Relaxed structures from a DFT study of these cases:
- an O vacancy with added H near the interface of amorphous SiO2 on amorphous InGaZnO4
- an O vacancy near the interface of amorphous SiO2 on amorphous InGaZnO4

They can include metastable forms and reference structures, such as a clean host or a free molecule. Learned potentials proposed many of the starting structures, and made any amorphous part.

A periodic cell (Ga20HIn20O149Si35Zn20, net moment 1 μB), relaxed in r2SCAN:
245
Lattice="11 0 0 0 11 0 0 0 26.3236" pbc="T T T"
O 6.563 4.633 0.115
Zn 9.237 2.134 0.222
O 7.804 10.026 0.156
O 4.97 2.731 0.262
O 1.58 7.602 0.511
O 7.188 1.792 0.627
Zn 0.455 5.913 0.591
Ga 6.441 0.155 0.794
O 2.442 2.72 0.835
O 9.568 6.209 0.867
O 2.452 10.609 0.875
In 5.478 6.043 1.132
O 6.766 7.637 1.115
O 10.136 9.202 1.162
O 9.205 3.289 1.815
In 8.742 7.748 1.888
Ga 0.931 8.762 1.981
In 2.039 1.115 2.236
O 0.97 4.878 2.224
Zn 2.756 4.072 2.327
O 6.038 10.764 2.513
O 4.253 5.358 2.658
Zn 7.842 2.386 2.817
Ga 10.657 3.659 2.822
Zn 4.587 9.427 2.769
O 2.681 8.508 2.883
O 6.015 2.847 3.144
O 10.874 7.545 3.087
O 0.779 10.348 3.099
O 0.451 2.067 3.225
O 3.546 10.989 3.471
O 3.127 2.614 3.567
O 8.124 8.598 3.679
Ga 5.535 4.476 3.82
O 6.952 5.648 3.839
Zn 3.616 7.029 3.808
Zn 7.44 10.359 3.861
O 8.529 0.976 4.021
Zn 0.66 5.978 4.014
In 5.094 1.255 4.095
Ga 2.213 9.933 4.214
O 5.099 8.231 4.292
O 10.283 4.513 4.469
In 10.589 0.687 4.575
In 9.871 8.22 4.832
O 2.365 6.105 4.905
Zn 6.802 7.409 4.859
Ga 2.547 2.212 5.274
In 8.326 4.899 5.331
O 6.233 10.927 5.319
O 1.676 0.594 5.428
O 4.715 4.599 5.463
O 7.145 3.213 5.677
O 2.586 9.031 5.733
O 10.482 9.924 5.708
O 8.537 6.92 5.82
O 4.237 1.878 5.979
Zn 5.044 9.344 6.001
O 0.147 7.009 6.07
In 7.863 1.301 6.301
O 10.029 1.881 6.264
O 1.812 3.576 6.326
Zn 10.811 3.666 6.339
Ga 3.104 5.005 6.293
Ga 1.825 7.569 6.552
Ga 5.588 3.556 6.8
O 6.205 7.98 6.951
O 9.395 4.78 7.271
In 1.977 10.515 7.287
O 2.956 6.42 7.436
Ga 9.941 6.621 7.487
O 8.127 10.587 7.504
Zn 9.993 9.901 7.599
O 4.218 10.159 7.585
Ga 4.489 0.977 7.732
O 6.101 1.848 7.664
O 6.525 4.964 7.737
O 3.953 3.942 7.917
Ga 7.494 8.892 7.886
O 9.198 8.166 8.216
O 1.517 8.639 8.193
O 2.718 1.284 8.251
Zn 10.31 1.683 8.327
Zn 5.656 6.652 8.386
O 0.28 0.03 8.457
O 8.467 2.264 8.462
Ga 2.35 3.063 8.466
Ga 7.924 4.06 8.605
O 0.512 3.259 8.767
O 0.315 6.17 8.756
Ga 6.828 1.478 9.406
In 2.247 6.967 9.406
O 4.319 7.634 9.488
O 6.825 9.084 9.61
O 5.016 0.707 9.727
Ga 10.733 4.695 9.658
Zn 4.821 4.131 9.843
In 4.74 9.609 9.764
O 8.905 4.939 9.927
O 6.602 3.31 9.95
Zn 0.88 9.655 9.97
O 3.109 3.058 10.254
O 6.245 6.112 10.464
O 3.431 5.579 10.594
O 2.801 10.123 10.73
O 7.66 0.713 10.864
In 3.11 1.134 10.944
In 8.336 9.651 10.9
O 10.287 10.341 10.856
O 1.345 8.016 11.085
Ga 7.894 5.857 11.234
O 0.49 4.995 11.323
Ga 4.736 6.739 11.324
O 9.739 2.549 11.426
Zn 2.313 4.272 11.522
O 8.948 7.301 11.675
Ga 10.538 0.921 11.802
In 7.709 2.682 11.806
O 1.239 1.616 11.943
O 4.733 8.518 12.02
In 0.106 6.923 12.345
O 5.685 2.52 12.362
Zn 10.538 3.863 12.623
O 7.605 4.656 12.611
In 2.656 8.953 12.693
O 7.555 9.496 12.831
O 3.569 1.107 13.036
O 4.538 5.72 13.077
O 9.893 0.088 13.399
O 2.159 6.878 13.378
Si 5.068 1.533 13.528
O 2.412 4.168 13.453
Zn 8.491 7.917 13.542
Ga 5.733 9.203 13.499
O 5.896 0.135 13.654
Zn 7.876 0.236 13.72
O 10.266 5.52 13.691
O 10.385 8.418 13.694
O 1.345 10.2 13.739
In 5.923 4.208 13.882
Si 3.076 5.625 13.871
In 1.86 2.014 13.963
O 8.181 2.133 14.032
O 10.826 2.703 14.147
Si 10.81 9.92 14.12
O 6.611 7.738 14.359
O 4.044 9.203 14.477
O 5.05 2.519 14.782
Si 9.438 2.577 14.982
Si 9.754 5.485 15.219
O 8.629 6.666 15.407
O 6.334 5.287 15.523
O 3.365 5.64 15.467
O 9.094 4.056 15.57
Si 6.972 6.723 15.584
O 10.361 10.065 15.693
O 2.002 1.972 15.957
Si 4.001 9.663 16.041
O 9.688 1.582 16.235
O 0.001 5.754 16.214
O 5.32 10.572 16.263
O 7.854 10.793 16.357
O 2.68 10.473 16.471
Si 9.456 0.03 16.61
O 4.382 3.701 17
Si 3.574 5.071 16.963
O 6.606 7.408 17
Si 2.386 0.949 17.106
O 4.155 8.424 17.055
Si 6.483 0.16 17.184
O 6.254 1.746 17.414
O 2.095 4.841 17.62
Si 0.59 5.417 17.662
Si 5.208 7.466 17.814
Si 4.882 2.482 17.898
O 4.415 6.073 17.921
O 3.702 1.383 17.967
O 1.204 0.837 18.215
O 9.811 10.749 18.156
O 10.61 4.395 18.452
O 0.619 6.799 18.504
O 6.534 10.455 18.641
Si 10.857 0.612 19.044
O 5.676 8.025 19.27
O 10.085 1.991 19.395
O 5.181 3.068 19.387
O 2.649 8.097 19.621
Si 10.349 3.518 19.769
Si 5.914 9.546 19.809
Si 1.284 7.267 19.87
O 4.413 10.018 20.25
O 0.177 10.872 20.434
O 0.66 3.542 20.73
Si 4.743 3.827 20.713
O 9.162 4.125 20.697
O 5.078 5.418 20.676
O 0.262 8.235 20.652
O 1.65 6 20.846
Si 3.388 8.917 20.821
O 3.145 3.748 20.974
O 6.823 9.595 21.131
Si 1.788 4.48 21.305
Si 0.638 9.65 21.36
O 4.126 7.793 21.735
O 2.233 9.681 21.654
Si 4.99 6.452 21.914
O 5.388 3.133 21.995
Si 8.899 3.888 22.282
O 6.494 6.825 22.296
O 7.879 2.681 22.464
O 6.143 0.691 22.583
Si 6.827 10.225 22.64
O 8.926 7.877 22.769
O 10.891 9.702 22.768
Si 6.381 2.248 22.889
O 10.286 3.482 23.011
O 8.463 5.275 22.998
O 8.396 10.453 23.029
O 1.689 4.572 23.058
O 4.253 5.583 23.109
Si 7.826 6.768 23.172
Si 9.466 9.298 23.372
O 6.138 9.256 23.706
Si 3.014 5.186 24.023
Si 0.381 3.836 24.107
O 6.048 2.568 24.423
H 0.987 2.598 24.586
O 2.414 6.517 24.698
O 7.51 6.854 24.764
O 3.258 3.92 24.973
O 9.68 9.152 24.957
O 2.933 9.238 25.101
O 3.321 1.11 25.213
O 10.945 4.882 25.226
O 8.243 3.283 25.346
In 6.287 8.527 25.587
Si 2.811 7.733 25.746
In 8.561 5.243 25.752
Si 3.514 2.584 25.942
Si 6.553 3.018 25.934
Si 3.401 10.609 25.905
O 10.083 0.544 26.208
O 4.341 7.367 26.22
O 5.014 10.328 26.243
Si 9.472 10.086 26.275

A periodic cell (Ga20HIn20O149Si35Zn20, net moment 1 μB), relaxed in r2SCAN:
245
Lattice="11 0 0 0 11 0 0 0 26.3236" pbc="T T T"
Si 9.418 10.064 0.049
O 4.878 10.318 0.003
O 6.6 4.469 0.088
O 9.966 0.533 0.225
O 4.659 2.716 0.249
O 7.739 9.969 0.177
O 7.032 1.779 0.319
O 1.531 7.536 0.51
Zn 9.048 2.093 0.574
Zn 0.363 5.884 0.589
Ga 6.393 0.127 0.764
O 2.188 2.689 0.813
O 2.258 10.55 0.855
In 5.408 5.973 1.052
O 9.461 6.039 1.091
O 6.707 7.565 1.122
O 10.066 9.078 1.191
In 8.664 7.669 1.964
Ga 0.895 8.721 1.97
O 8.979 3.227 2.125
In 1.894 1.07 2.223
Zn 2.657 4.032 2.317
O 0.878 4.841 2.258
O 6.054 10.791 2.506
O 4.195 5.31 2.622
Zn 4.595 9.401 2.73
Ga 10.561 3.654 2.902
O 2.654 8.476 2.86
O 5.94 2.831 3.108
O 10.873 7.526 3.14
O 0.731 10.302 3.138
O 0.362 2.047 3.273
Zn 7.802 2.473 3.431
O 3.507 10.952 3.375
O 3.055 2.566 3.535
O 8.11 8.573 3.741
Ga 5.498 4.484 3.779
Zn 3.596 6.998 3.757
O 6.935 5.631 3.921
Zn 7.366 10.309 3.919
In 5.022 1.218 4.048
Zn 0.645 5.955 4.043
O 8.529 0.847 4.235
Ga 2.219 9.884 4.185
O 5.081 8.2 4.251
O 10.251 4.52 4.553
In 10.618 0.635 4.658
O 2.37 6.095 4.911
Zn 6.775 7.401 4.898
In 9.887 8.222 4.869
Ga 2.539 2.212 5.271
O 6.114 10.881 5.313
O 1.721 0.571 5.421
O 4.715 4.566 5.444
In 8.288 4.936 5.443
O 7.209 3.122 5.554
O 2.634 9.012 5.719
O 10.604 9.865 5.796
O 8.548 6.954 5.895
O 4.251 1.898 5.961
Zn 4.977 9.301 5.987
O 0.164 6.983 6.096
O 10.085 1.855 6.329
O 1.825 3.572 6.335
Ga 3.121 4.994 6.292
In 7.903 1.248 6.378
Zn 10.818 3.655 6.362
Ga 1.853 7.55 6.54
Ga 5.582 3.485 6.742
O 6.178 7.937 6.945
O 9.411 4.765 7.316
In 1.966 10.49 7.279
O 2.997 6.411 7.434
O 8.158 10.482 7.442
Ga 9.972 6.611 7.522
O 6.117 1.816 7.641
O 6.584 4.898 7.629
O 4.208 10.133 7.603
Ga 4.492 0.947 7.709
Zn 10.022 9.835 7.668
O 3.982 3.921 7.915
Ga 7.495 8.819 7.885
O 2.723 1.273 8.207
O 1.53 8.612 8.183
O 9.199 8.121 8.295
Zn 10.339 1.659 8.373
Zn 5.643 6.59 8.359
O 8.47 2.217 8.463
Ga 2.368 3.045 8.461
O 0.3 10.998 8.5
Ga 7.936 4.024 8.617
O 0.531 3.239 8.777
O 0.345 6.142 8.773
Ga 6.802 1.466 9.428
In 2.267 6.952 9.406
O 4.334 7.615 9.489
O 6.828 9.092 9.598
O 5.011 0.704 9.711
Ga 10.753 4.67 9.671
Zn 4.817 4.1 9.85
In 4.746 9.595 9.762
O 6.604 3.302 9.933
O 8.922 4.896 9.942
Zn 0.906 9.645 10.002
O 3.113 3.033 10.253
O 6.269 6.098 10.415
O 3.46 5.553 10.584
O 2.824 10.11 10.745
O 7.66 0.695 10.861
In 8.347 9.626 10.902
O 10.298 10.322 10.879
In 3.123 1.12 10.974
O 1.372 7.997 11.086
Ga 7.909 5.847 11.224
O 0.523 4.974 11.327
Ga 4.766 6.725 11.307
O 9.758 2.515 11.421
Zn 2.346 4.261 11.536
O 8.953 7.3 11.659
Ga 10.564 0.895 11.834
In 7.731 2.659 11.819
O 1.261 1.603 11.97
O 4.762 8.502 12.023
O 5.7 2.505 12.347
In 0.128 6.907 12.345
Zn 10.564 3.833 12.611
O 7.598 4.643 12.589
In 2.692 8.93 12.718
O 7.579 9.482 12.836
O 3.594 1.101 13.054
O 4.57 5.718 13.06
O 9.922 0.065 13.425
O 2.187 6.866 13.383
Si 5.099 1.528 13.529
O 2.454 4.167 13.466
Zn 8.513 7.897 13.544
Ga 5.76 9.191 13.511
O 10.227 5.498 13.636
O 5.926 0.129 13.652
Zn 7.905 0.21 13.745
O 10.406 8.395 13.693
O 1.371 10.167 13.746
In 5.946 4.214 13.892
Si 3.12 5.626 13.881
In 1.897 2.026 13.994
O 8.213 2.112 14.02
O 10.857 2.693 14.145
Si 10.839 9.891 14.139
O 6.639 7.73 14.37
O 4.081 9.201 14.492
O 5.086 2.523 14.776
Si 9.467 2.557 14.98
Si 9.769 5.462 15.185
O 8.662 6.654 15.404
O 9.105 4.037 15.55
O 6.372 5.285 15.533
O 3.453 5.655 15.465
Si 7.008 6.722 15.602
O 10.399 10.03 15.71
O 2.085 2.006 15.978
O 0.064 5.711 16.106
Si 4.059 9.672 16.059
O 9.727 1.555 16.218
O 5.394 10.561 16.259
O 7.912 10.756 16.416
O 2.757 10.511 16.486
Si 9.515 0.009 16.638
O 4.422 3.724 17.021
Si 3.629 5.105 16.981
O 6.658 7.415 17.016
Si 2.477 0.988 17.135
O 4.212 8.434 17.073
Si 6.531 0.164 17.208
O 6.33 1.762 17.361
O 2.133 4.931 17.593
Si 0.626 5.505 17.595
Si 5.268 7.488 17.847
Si 4.985 2.515 17.901
O 3.803 1.413 17.99
O 4.484 6.089 17.95
O 1.291 0.88 18.232
O 9.912 10.764 18.175
O 0.617 6.974 18.28
O 10.657 4.517 18.433
O 6.514 10.51 18.69
Si 10.925 0.689 19.045
O 10.118 2.07 19.284
O 5.741 8.059 19.295
O 5.394 3.107 19.363
O 2.639 8.134 19.566
Si 10.416 3.583 19.723
Si 1.217 7.366 19.712
Si 5.916 9.581 19.861
O 4.404 9.982 20.31
O 0.238 0.008 20.468
O 3.176 3.967 20.461
O 0.212 8.366 20.489
Si 4.767 3.859 20.629
O 9.21 4.183 20.636
O 1.451 6.029 20.583
O 0.713 3.521 20.677
O 5.284 5.387 20.821
Si 3.366 8.861 20.827
Si 1.839 4.562 21.114
O 6.812 9.697 21.192
Si 0.63 9.703 21.316
O 4.061 7.687 21.715
O 2.213 9.625 21.663
O 5.1 3.025 21.973
Si 5.039 6.441 22.023
Si 8.88 3.956 22.199
O 7.716 2.853 22.31
O 6.495 7.013 22.363
O 6.135 0.765 22.726
O 1.984 4.686 22.721
O 10.872 9.738 22.722
Si 6.812 10.295 22.714
Si 6.277 2.354 22.834
O 8.408 5.324 22.945
O 8.943 7.931 22.86
O 10.205 3.512 23.012
O 8.383 10.508 23.094
Si 7.836 6.816 23.198
O 4.417 5.615 23.301
Si 9.481 9.37 23.406
O 6.096 9.346 23.783
Si 2.972 5.154 23.898
O 6.095 2.839 24.371
Si 10.509 3.601 24.607
O 2.378 6.463 24.663
O 7.505 6.847 24.805
H 0.528 2.603 24.941
O 3.078 3.859 24.892
O 9.747 9.288 24.989
O 2.855 9.184 25.103
O 3.148 1.05 25.211
O 10.79 5.096 25.189
O 9.058 3.28 25.344
In 6.202 8.492 25.602
Si 2.742 7.658 25.708
In 8.521 5.274 25.802
Si 3.192 2.559 25.871
Si 3.264 10.555 25.923
Si 6.134 2.965 25.966
O 4.293 7.349 26.203

A periodic cell (Ga20HIn20O149Si35Zn20, charge -1), relaxed in r2SCAN:
245
Lattice="11 0 0 0 11 0 0 0 26.3236" pbc="T T T"
O 6.593 4.467 0.055
Si 9.411 10.067 0.052
O 9.97 0.534 0.218
O 4.657 2.698 0.232
O 7.734 9.988 0.153
O 7.036 1.784 0.316
O 1.517 7.558 0.49
Zn 9.049 2.092 0.577
Zn 0.369 5.891 0.586
Ga 6.384 0.134 0.753
O 2.183 2.701 0.808
O 2.276 10.576 0.85
In 5.374 5.986 1.056
O 9.473 6.044 1.097
O 6.697 7.582 1.119
O 10.045 9.079 1.198
In 8.643 7.66 1.979
Ga 0.871 8.716 1.978
O 8.97 3.244 2.113
In 1.893 1.077 2.226
Zn 2.652 4.038 2.315
O 0.872 4.852 2.26
O 6.044 10.793 2.494
O 4.153 5.32 2.656
Zn 4.594 9.39 2.725
Ga 10.552 3.667 2.898
O 2.624 8.473 2.861
O 5.932 2.847 3.111
O 0.721 10.311 3.133
O 10.857 7.529 3.15
O 0.349 2.055 3.262
Zn 7.793 2.486 3.422
O 3.507 10.944 3.38
O 3.045 2.559 3.531
Zn 3.587 6.996 3.744
Ga 5.491 4.507 3.772
O 8.095 8.57 3.764
O 6.937 5.645 3.941
Zn 7.361 10.315 3.902
In 5.016 1.225 4.041
Zn 0.647 5.962 4.04
O 8.524 0.855 4.218
Ga 2.211 9.881 4.178
O 5.063 8.213 4.266
In 10.608 0.641 4.649
O 10.25 4.529 4.556
O 2.357 6.129 4.942
Zn 6.76 7.407 4.91
In 9.877 8.225 4.884
Ga 2.531 2.217 5.269
O 6.124 10.897 5.313
O 1.705 0.581 5.421
O 4.71 4.565 5.449
In 8.287 4.943 5.451
O 7.205 3.124 5.568
O 2.614 9.026 5.727
O 10.584 9.879 5.805
O 8.547 6.961 5.94
O 4.239 1.895 5.964
Zn 4.972 9.315 5.98
O 0.156 6.997 6.119
O 10.071 1.859 6.326
O 1.821 3.575 6.345
Ga 3.119 4.997 6.296
In 7.884 1.235 6.362
Zn 10.81 3.657 6.352
Ga 1.859 7.543 6.533
Ga 5.584 3.485 6.738
O 6.165 7.939 6.946
O 9.409 4.762 7.334
In 1.95 10.494 7.273
O 3.004 6.41 7.449
Ga 9.956 6.624 7.532
O 8.135 10.493 7.477
O 6.11 1.815 7.646
O 6.573 4.898 7.645
O 4.206 10.135 7.602
Ga 4.484 0.951 7.704
Zn 10.002 9.848 7.672
O 3.981 3.917 7.923
Ga 7.487 8.812 7.884
O 2.719 1.266 8.228
O 1.54 8.615 8.198
Zn 5.619 6.584 8.34
O 9.193 8.135 8.332
Zn 10.333 1.663 8.359
O 0.291 0.002 8.506
O 8.464 2.212 8.473
Ga 2.365 3.044 8.463
Ga 7.936 4.021 8.615
O 0.53 3.233 8.791
O 0.331 6.152 8.791
Ga 6.809 1.453 9.422
In 2.262 6.946 9.408
O 4.333 7.607 9.498
O 6.813 9.076 9.601
O 5.015 0.7 9.719
Ga 10.749 4.668 9.669
In 4.738 9.592 9.742
Zn 4.819 4.1 9.84
O 6.604 3.291 9.94
O 8.918 4.872 9.962
Zn 0.909 9.631 9.987
O 3.116 3.031 10.261
O 6.268 6.085 10.43
O 3.455 5.552 10.596
O 2.825 10.102 10.751
O 7.665 0.687 10.869
In 8.353 9.61 10.869
O 10.307 10.298 10.89
In 3.13 1.113 10.963
O 1.374 7.991 11.098
Ga 7.907 5.839 11.229
O 0.521 4.965 11.332
Ga 4.765 6.723 11.304
O 9.764 2.5 11.432
Zn 2.345 4.255 11.537
O 8.962 7.285 11.664
Ga 10.571 0.879 11.825
In 7.734 2.667 11.799
O 1.266 1.587 11.974
O 4.758 8.49 12.035
In 0.126 6.896 12.343
O 5.711 2.501 12.361
Zn 10.569 3.82 12.612
O 7.605 4.638 12.603
In 2.691 8.922 12.709
O 7.577 9.473 12.809
O 3.601 1.095 13.053
O 4.572 5.709 13.071
O 9.933 0.058 13.429
O 2.185 6.858 13.394
Si 5.104 1.52 13.534
O 2.455 4.159 13.472
Zn 8.515 7.901 13.533
Ga 5.764 9.186 13.503
O 10.232 5.486 13.641
O 5.932 0.122 13.657
Zn 7.913 0.214 13.671
O 10.407 8.385 13.702
O 1.379 10.153 13.762
In 5.947 4.205 13.89
Si 3.12 5.618 13.884
In 1.902 2.015 13.988
O 8.219 2.104 14.019
Si 10.844 9.881 14.144
O 10.865 2.688 14.155
O 6.657 7.736 14.377
O 4.089 9.197 14.497
O 5.088 2.512 14.785
Si 9.47 2.545 14.979
Si 9.773 5.449 15.187
O 8.67 6.64 15.419
O 6.37 5.284 15.531
O 3.45 5.652 15.471
O 9.11 4.024 15.557
Si 7.018 6.716 15.602
O 10.404 10.021 15.716
O 2.095 1.998 15.977
O 0.071 5.699 16.107
Si 4.068 9.668 16.06
O 9.73 1.545 16.222
O 5.398 10.563 16.267
O 7.92 10.741 16.441
O 2.766 10.503 16.496
Si 9.52 0 16.642
O 4.429 3.722 17.022
Si 3.634 5.102 16.983
O 6.667 7.405 17.019
Si 2.488 0.984 17.134
O 4.221 8.43 17.075
Si 6.538 0.162 17.213
O 6.341 1.761 17.364
O 2.14 4.925 17.601
Si 0.634 5.501 17.594
Si 5.276 7.483 17.847
Si 4.995 2.514 17.9
O 3.813 1.412 17.991
O 4.489 6.085 17.954
O 1.306 0.879 18.237
O 9.929 10.757 18.179
O 0.627 6.974 18.274
O 10.666 4.516 18.436
O 6.512 10.513 18.697
Si 10.939 0.686 19.046
O 10.132 2.067 19.281
O 5.749 8.055 19.294
O 5.403 3.109 19.361
O 2.647 8.131 19.566
Si 10.428 3.579 19.724
Si 1.223 7.367 19.707
Si 5.925 9.574 19.864
O 4.415 9.975 20.319
O 3.184 3.981 20.45
O 0.252 0.01 20.471
O 0.219 8.37 20.48
Si 4.774 3.861 20.628
O 9.219 4.175 20.629
O 1.447 6.029 20.578
O 0.727 3.518 20.675
O 5.3 5.384 20.826
Si 3.375 8.853 20.83
Si 1.848 4.566 21.114
O 6.834 9.683 21.184
Si 0.639 9.701 21.318
O 4.067 7.677 21.712
O 2.222 9.618 21.662
O 5.095 3.015 21.966
Si 5.053 6.437 22.031
Si 8.884 3.957 22.194
O 7.712 2.861 22.296
O 6.505 7.015 22.366
O 6.148 0.758 22.686
O 1.996 4.693 22.716
O 10.882 9.734 22.722
Si 6.828 10.29 22.704
Si 6.279 2.346 22.824
O 8.418 5.333 22.916
O 8.952 7.937 22.853
O 10.207 3.511 23.007
O 8.398 10.513 23.083
Si 7.849 6.819 23.202
O 4.424 5.614 23.302
Si 9.489 9.371 23.41
O 6.112 9.344 23.768
Si 2.972 5.173 23.903
O 6.093 2.81 24.36
Si 10.514 3.607 24.605
O 2.374 6.497 24.634
O 7.524 6.847 24.803
H 0.536 2.607 24.924
O 3.075 3.884 24.899
O 9.754 9.293 24.99
O 2.829 9.219 25.079
O 3.122 1.075 25.183
O 10.802 5.1 25.181
O 9.068 3.28 25.34
In 6.195 8.495 25.6
Si 2.729 7.692 25.691
In 8.51 5.266 25.834
Si 3.184 2.573 25.866
Si 3.259 10.583 25.903
Si 6.133 2.961 25.956
O 4.279 7.391 26.179
O 4.878 10.355 26.277

A periodic cell (Ga20HIn20O149Si35Zn20, net moment 1 μB), relaxed in r2SCAN:
245
Lattice="11 0 0 0 11 0 0 0 26.3236" pbc="T T T"
Si 9.325 10.083 0.12
O 6.892 4.505 0.163
O 7.641 9.955 0.234
O 4.788 10.166 0.232
O 9.777 0.56 0.43
O 6.711 1.868 0.401
O 1.571 7.447 0.54
Zn 8.883 2.176 0.647
O 4.613 3.738 0.568
Zn 0.526 5.706 0.617
O 2.138 2.482 0.67
Ga 6.317 0.144 0.785
O 2.103 10.409 0.81
In 5.426 5.793 1
O 9.632 6.016 0.979
O 6.838 7.345 1.047
O 10.051 9.048 1.169
Ga 0.943 8.723 1.905
Zn 3.004 3.854 1.955
In 8.76 7.557 1.971
In 1.893 1.007 2.179
O 9.061 3.228 2.232
O 1.104 4.718 2.269
O 6.091 10.809 2.55
O 4.315 5.401 2.714
Zn 4.613 9.403 2.675
O 2.703 8.459 2.846
Ga 10.708 3.614 2.906
O 10.936 7.479 3.103
O 0.74 10.252 3.147
O 6.016 2.847 3.178
O 0.467 2.011 3.344
O 3.516 10.937 3.313
O 3.155 2.532 3.431
Zn 7.87 2.482 3.518
O 8.186 8.55 3.708
Ga 5.571 4.507 3.815
Zn 3.677 7.005 3.756
O 7.029 5.633 3.941
Zn 0.809 5.917 3.94
Zn 7.414 10.281 3.92
In 5.046 1.205 4.018
O 5.157 8.234 4.224
Ga 2.256 9.859 4.163
O 8.573 0.819 4.27
O 10.367 4.535 4.533
In 10.66 0.609 4.679
In 9.977 8.192 4.839
Zn 6.84 7.408 4.887
O 2.437 6.157 4.954
Ga 2.571 2.221 5.163
O 6.16 10.889 5.314
O 1.779 0.563 5.397
In 8.407 4.943 5.412
O 4.782 4.591 5.473
O 7.301 3.148 5.59
O 2.687 9.013 5.709
O 10.637 9.842 5.803
O 4.272 1.903 5.92
O 8.61 6.963 5.888
Zn 5.026 9.311 5.966
O 0.216 6.995 6.118
O 10.132 1.864 6.327
O 1.882 3.568 6.266
Ga 3.169 4.986 6.298
In 7.942 1.241 6.386
Zn 10.889 3.659 6.355
Ga 1.921 7.533 6.52
Ga 5.643 3.503 6.751
O 6.217 7.933 6.931
O 9.463 4.768 7.312
In 2.007 10.49 7.256
O 3.043 6.394 7.457
Ga 10.018 6.622 7.522
O 8.195 10.481 7.456
O 6.147 1.826 7.629
O 4.256 10.141 7.583
Ga 4.52 0.96 7.662
O 6.611 4.907 7.664
Zn 10.059 9.822 7.674
O 4.017 3.908 7.916
Ga 7.527 8.816 7.878
O 2.762 1.266 8.203
O 1.585 8.618 8.176
O 9.226 8.118 8.305
Zn 10.379 1.661 8.357
Zn 5.659 6.599 8.357
O 0.341 0.001 8.478
O 8.503 2.211 8.463
Ga 2.415 3.034 8.466
Ga 7.975 4.021 8.612
O 0.576 3.253 8.745
O 0.373 6.154 8.79
Ga 6.828 1.458 9.429
In 2.294 6.961 9.406
O 4.363 7.624 9.494
O 6.848 9.083 9.588
O 5.043 0.706 9.7
Ga 10.785 4.669 9.666
In 4.768 9.605 9.743
O 6.637 3.293 9.933
Zn 4.855 4.111 9.854
O 8.951 4.897 9.939
Zn 0.945 9.65 9.987
O 3.146 3.036 10.259
O 6.273 6.081 10.424
O 3.48 5.559 10.587
O 2.853 10.116 10.745
O 10.317 10.321 10.838
O 7.685 0.686 10.869
In 8.374 9.601 10.89
In 3.159 1.123 10.979
O 1.393 8.003 11.087
Ga 7.923 5.842 11.217
O 0.548 4.966 11.326
Ga 4.779 6.729 11.32
O 9.774 2.522 11.399
Zn 2.377 4.264 11.544
O 8.958 7.301 11.648
Ga 10.578 0.896 11.796
In 7.743 2.668 11.813
O 1.277 1.597 11.955
O 4.766 8.496 12.039
In 0.143 6.902 12.336
O 5.711 2.51 12.353
Zn 10.579 3.829 12.605
O 7.606 4.649 12.591
In 2.699 8.931 12.727
O 7.574 9.463 12.812
O 3.604 1.111 13.064
O 4.573 5.721 13.078
O 9.924 0.061 13.377
O 2.188 6.866 13.388
Si 5.112 1.537 13.54
O 2.459 4.169 13.474
Zn 8.51 7.888 13.545
Ga 5.761 9.194 13.522
O 5.933 0.131 13.645
O 10.22 5.497 13.621
Zn 7.91 0.211 13.656
O 10.405 8.391 13.663
O 1.365 10.166 13.749
In 5.96 4.224 13.906
Si 3.121 5.628 13.899
In 1.895 2.021 13.989
O 8.214 2.101 13.991
O 10.855 2.683 14.136
Si 10.824 9.889 14.114
O 6.65 7.763 14.413
O 4.083 9.208 14.502
O 5.104 2.533 14.788
Si 9.46 2.543 14.963
Si 9.758 5.448 15.17
O 8.661 6.647 15.406
O 9.085 4.024 15.522
O 6.358 5.307 15.548
O 3.434 5.669 15.486
Si 7.01 6.737 15.634
O 10.327 10.014 15.667
O 2.072 2.005 15.975
O 0.055 5.677 16.091
Si 4.058 9.691 16.068
O 9.705 1.535 16.197
O 5.365 10.618 16.262
O 2.736 10.506 16.481
O 7.87 10.761 16.484
Si 9.476 10.992 16.628
Si 3.602 5.148 17.016
Si 2.464 0.984 17.129
O 4.375 3.752 17.065
O 6.677 7.414 17.062
O 4.242 8.468 17.093
Si 6.488 0.2 17.246
O 6.306 1.803 17.39
O 2.103 5.016 17.635
Si 0.57 5.52 17.603
Si 4.949 2.535 17.93
Si 5.281 7.518 17.886
O 3.784 1.414 17.987
O 4.478 6.127 17.972
O 9.924 10.72 18.145
O 1.286 0.87 18.23
O 0.456 6.996 18.269
O 10.614 4.504 18.428
O 6.411 10.56 18.734
Si 10.91 0.668 19.015
O 10.091 2.043 19.215
O 5.726 8.105 19.341
O 5.329 3.091 19.413
O 2.471 8.176 19.53
Si 10.352 3.545 19.697
Si 1.062 7.388 19.7
Si 5.812 9.639 19.915
O 4.268 9.966 20.305
O 3.1 4.003 20.448
O 0.189 0.014 20.453
O 1.317 6.029 20.529
O 0.072 8.368 20.527
O 9.086 4.053 20.581
O 0.627 3.516 20.685
Si 4.69 3.876 20.654
O 5.234 5.399 20.805
Si 3.221 8.849 20.807
Si 1.748 4.585 21.089
Si 0.52 9.714 21.331
O 6.641 9.863 21.279
O 3.855 7.626 21.666
O 2.096 9.606 21.687
O 4.995 3.087 22.029
Si 4.912 6.452 21.992
Si 8.744 4.075 22.152
O 6.303 7.193 22.287
O 7.59 3.022 22.523
O 8.289 5.551 22.608
O 1.897 4.751 22.684
O 10.755 9.834 22.728
O 8.78 8.108 22.838
Si 6.688 10.437 22.815
O 6.023 0.906 22.909
Si 6.13 2.5 23.009
O 10.122 3.78 23.009
Si 7.674 6.966 23.064
O 8.275 10.67 23.128
O 4.358 5.576 23.267
Si 9.355 9.514 23.421
Si 2.939 5.02 23.88
O 6.023 9.475 23.907
O 5.855 3 24.529
Si 10.281 3.915 24.601
H 1.095 2.012 24.679
O 3.067 3.601 24.68
O 7.309 6.906 24.66
O 2.44 6.297 24.768
O 9.643 9.413 25
O 2.901 9.037 25.117
O 3.239 0.872 25.22
O 9.136 3.108 25.338
Si 2.365 2.291 25.384
O 0.507 4.504 25.38
In 8.498 5.498 25.691
In 6.171 8.461 25.66
Si 2.792 7.527 25.756
Si 3.226 10.41 25.961
Si 5.946 3.206 26.13
O 4.336 7.267 26.286
